First-principles data

We ran DD-PBE0 + transition-state theory with r2SCAN prefactors on interstitial H in amorphous Ga-Zn oxide (Ga:Zn = 1:5) (150-atom sample no. 7) (remark: a learned potential made the glass; the activation energy is too high, to judge by measurements) and found that its log10 of the diffusion pre-exponential factor D_0 in cm²/s, charge state +1, 100 to 400 °C is -1.0.
We ran HSE06 + transition-state theory with r2SCAN prefactors on interstitial hydrogen in amorphous indium gallium zinc oxide (In:Ga:Zn = 2:1:3) (structure 1, 162 atoms per cell) (remark: a learned potential made the glass; the activation energy is too high, to judge by measurements) and found that its log10 of the diffusion pre-exponential factor D_0 in cm²/s, charge state +1, 100 to 400 °C is -1.4.